## La2S3 (space group Pnma)
r2SCAN+rVV10 and r2SCAN results
centre of the most intense infrared absorption band: 203 cm^-1
integrated intensity of the strongest infrared absorption band: 580 km/mol
total intensity of the IR-active modes: 2846 km/mol
maximum polar-mode LO frequency ω_LO: 318 cm^-1

## beta-Li2TiO3 (space group C2/c), electrons
r2SCAN + spin-orbit coupling results
Seebeck coefficient α for a doping density of 1e+18/cm³ at 900 K: -831 μV/K
Seebeck coefficient α for a doping density of 1e+19/cm³ at 900 K: -633 μV/K
Seebeck coefficient α for a doping density of 1e+20/cm³ at 900 K: -435 μV/K
Seebeck coefficient α for a doping density of 1e+21/cm³ at 900 K: -242 μV/K

## Ba2CaCu3F14 (space group C2/c)
r2SCAN results
Ba-projected mean phonon frequency: 90 cm^-1
Ca-projected mean phonon frequency: 218 cm^-1
Cu-projected mean phonon frequency: 266 cm^-1
F-projected mean phonon frequency: 282 cm^-1

## Y2Zn17 (space group R-3m)
r2SCAN results
√⟨u²⟩ per Cartesian component for Y at 298 K: 0.079 angstrom
√⟨u²⟩ per Cartesian component for Zn at 298 K: 0.095 angstrom

## CsCl-type PbS, p-type carriers
HSE06 + spin-orbit coupling results
maximum S²σ/τ at room temperature: 35 ×10¹⁰ W/(m K² s)
maximum S²σ/τ at 600 K: 100 ×10¹⁰ W/(m K² s)
maximum S²σ/τ at 900 K: 160 ×10¹⁰ W/(m K² s)

## rutile TiO2 (space group P42/mnm)
r2SCAN results
remark: has imaginary modes
frequency of the most unstable phonon mode: -22 cm^-1
maximum phonon frequency: 812 cm^-1

## BiMgVO5 (space group P21/c), conduction electrons
r2SCAN + spin-orbit coupling results
remark: The electrons are so heavy that they may hop rather than move in bands, which the calculation assumes
Seebeck coefficient α for a doping density of 1e+18/cm³ at 600 K: -771 μV/K
Seebeck coefficient α for a doping density of 1e+19/cm³ at 600 K: -573 μV/K
Seebeck coefficient α for a doping density of 1e+20/cm³ at 600 K: -374 μV/K
Seebeck coefficient α for a doping density of 1e+21/cm³ at 600 K: -174 μV/K

## SrMgF4 (space group Cmc21), p-type carriers
r2SCAN + spin-orbit coupling results
remark: The holes are so heavy that they may hop rather than move in bands, which the calculation assumes
Seebeck coefficient α for a doping density of 1e+18/cm³ at 600 K: 858 μV/K
Seebeck coefficient α for a doping density of 1e+19/cm³ at 600 K: 660 μV/K
Seebeck coefficient α for a doping density of 1e+20/cm³ at 600 K: 462 μV/K
Seebeck coefficient α for a doping density of 1e+21/cm³ at 600 K: 264 μV/K

## ScNb3(PO4)6 (space group R3), p-type carriers
HSE06 + spin-orbit coupling results
remark: The holes are so heavy that they may hop rather than move in bands, which the calculation assumes
maximum S²σ/τ at room temperature: 7.9 ×10¹⁰ W/(m K² s)
maximum S²σ/τ at 600 K: 7.6 ×10¹⁰ W/(m K² s)
maximum S²σ/τ at 900 K: 7.0 ×10¹⁰ W/(m K² s)

## TiBe (space group Pm-3m), holes
HSE06 + spin-orbit coupling results
Seebeck coefficient α for a doping density of 1e+18/cm³ at 900 K: 31 μV/K
Seebeck coefficient α for a doping density of 1e+19/cm³ at 900 K: 31 μV/K
Seebeck coefficient α for a doping density of 1e+20/cm³ at 900 K: 32 μV/K
Seebeck coefficient α for a doping density of 1e+21/cm³ at 900 K: 40 μV/K

## Ti2(SO4)3 (space group P-1)
r2SCAN+U results
calculated minimum direct band gap: 1.73 eV

## SrNiF4 (space group P21/c)
r2SCAN+U and HSE06 results
centre of the most intense infrared absorption band: 409 cm^-1
integrated intensity of the strongest infrared absorption band: 129 km/mol
total intensity of the IR-active modes: 1274 km/mol
maximum polar-mode LO frequency ω_LO: 523 cm^-1